DFT results

We ran r2SCAN+rVV10 on C15H14CoN2O4 (P-1) and found that its total magnetic moment per atom is 0.00 μ_B/atom.
When GdMgIn (P-62m) is calculated with r²SCAN, the mean Gd Bader volume is 22.1 Å3, the mean Mg Bader volume is 9.0 Å3 and the mean In Bader volume is 46.8 Å3.
When Nd4FeOS6 (P63mc) is calculated with r²SCAN, the Nd 5d electron count per atom (filled states) is 1.5, the centroid of the occupied Nd 5d PDOS (E_VBM = 0) is -3.25 eV, the Fe 3d electron count per atom (filled states) is 6.3, the centroid of the occupied Fe 3d PDOS (E_VBM = 0) is -3.12 eV, the O 2p electron count per atom (filled states) is 4.8 and the centroid of the occupied O 2p PDOS (E_VBM = 0) is -4.04 eV.
We ran r²SCAN on TiMoAl6 (P4/mmm) and found that its Ti 3d electron count per atom (filled states) is 3.2, its mean energy of the filled titanium 3d states measured from the Fermi level is -1.65 eV, its Mo 4d electron count per atom (filled states) is 5.7, its mean energy of the filled molybdenum 4d states measured from the Fermi level is -2.69 eV, its Al 3p electron count per atom (filled states) is 2.1 and its mean energy of the filled aluminum 3p states measured from the Fermi level is -4.16 eV.